DFT results

Q: What does BEEF-vdW give for monoclinic Sr8Te3SeH8 (space group C2/m, no. 12) (remark: doubtful)?
A: The harmonic mean of the directional hole effective masses is 0.694 m_e.

Task: estimate the PBEsol result for triclinic Mg2Cd4Te3Se3 (space group P1, no. 1).
Answer: harmonic mean of the directional hole effective masses 0.252 m_e and energy of mixing ΔE_mix (reference states: MgCd2Te3 and MgCd2Se3, both in space group Cc) 8.593 meV/atom

Task: estimate the LDA result for tetragonal Na2ZnSiSe4 (space group I-4, no. 82).
Answer: harmonic mean of the directional hole effective masses 0.483 m_e

Task: estimate the TASK result for rhombohedral Ba2SrSi3O9 (space group R-3m, no. 166).
Answer: harmonic mean of the directional hole effective masses 1.962 m_e